DFT results

Task: estimate the HSE06 result for Li3SbTe4 [P-43m].
Answer: computed highest occupied to lowest unoccupied eigenvalue gap 1.595 eV

Q: What does PBEsol give for CsSrBr₃(100) [Pnma] (film thickness 12.6 Å)?
A: The computed band-gap energy is 4.11 eV.

Task: estimate the SevenNet-0 (machine-learned potential) result for marcasite FeTe₂(010) (film thickness 12.5 Å).
Answer: surface energy per unit area 0.57 J/m^2

Task: estimate the HSE06@PBE result for the (10-10) surface of wurtzite GaN [P63mc] (5.5 Å film).
Answer: computed smallest valence-to-conduction band gap at the same k-point 3.192 eV
Experiment gives bulk GaN (wurtzite, P63mc) a band gap of 3.4 eV (at Γ).

Task: estimate the PET-OMat-S (machine-learned potential) result for a neutral Se monovacancy (site 4 of 4) in ZrVSe₄ [Pc] (24-atom cell, chemical potentials of the pure elements).
Answer: E_form 0.91 eV

Task: estimate the optB88-vdW result for Bi₃SbSeTe₅ [Cm] (remark: doubtful: the gap is so narrow that the bands may be inverted).
Answer: m_h* (harmonic average over directions) 0.070 m₀

Q: What does rev-vdW-DF2 give for Mo₂S₃Te [Cm]?
A: The m_e* is 0.62 m₀.

Task: estimate the rev-vdW-DF2 result for an ultrathin sheet of BN [P6̄m2] (3-layer slab).
Answer: average nearest-neighbor distance ⟨d_NN⟩ 1.450 Å, geometric thickness (center to center of the outermost atoms) 6.569 Å and mean interlayer spacing ⟨d⟩ 3.284 Å